Calculated properties

half-Heusler PtTiGe (F-43m); r2SCAN meta-GGA; square root of the per-axis mean-square displacement (MSD) of Ti at 0 K: 0.039 Å; square root of the per-axis mean-square displacement (MSD) of Pt at 0 K: 0.028 Å; square root of the per-axis mean-square displacement (MSD) of Ge at 0 K: 0.037 Å
CoScB4 (Pbam); r2SCAN meta-GGA; square root of the per-axis mean-square displacement (MSD) of Sc at 298 K: 0.058 Å; square root of the per-axis mean-square displacement (MSD) of Co at 298 K: 0.052 Å; square root of the per-axis mean-square displacement (MSD) of B at 298 K: 0.061 Å
alpha-Tb2S3, calculated at 600 K; r2SCAN meta-GGA; force from third-order IFCs as % of that from second-order IFCs at classical thermal displacements: 22; percent 4-phonon contribution to τ⁻¹ of heat-carrying phonons: 12; tunnelling contribution as a percentage of thermal conductivity: 20
Hf8C5N3 (R-3m); r2SCAN meta-GGA; vibrational Helmholtz free energy at 50 K: 65 meV per atom; vibrational Helmholtz free energy at 100 K: 63 meV per atom; vibrational Helmholtz free energy at 200 K: 53 meV per atom; vibrational Helmholtz free energy at 298 K: 35 meV per atom; vibrational Helmholtz free energy at 600 K: -56 meV per atom; vibrational Helmholtz free energy at 1000 K: -231 meV per atom